## W₂NbS₃Te₃ in No. 8
r2SCAN+D3(BJ)-ATM results
volume: 23.0 Å³/atom

## CdCl2-type CdBr₂ in No. 166
rev-vdW-DF2 results
volume: 29.1 Å³/atom

## YSbO₃ in No. 160
DFT-r2SCAN results
volume: 17.7 Å³/atom

## Mn₂Cu₂Rb₂Te₃S in No. 5
DFT-r2SCAN results
remark: not the ground state
volume: 27.6 Å³/atom

## TiNb3MoNi in I4/mmm
SOGGA results
volume: 15.6 Å³/atom

## Zn₂HgO₃ in No. 43
DFT-PBEsol results
volume: 13.4 Å³/atom

## VBaAsO₆ in No. 149
DFT-PBEsol results
volume: 13.6 Å³/atom

## Zn₂Rh₃Ba in No. 191
DFT-PBEsol results
volume: 17.6 Å³/atom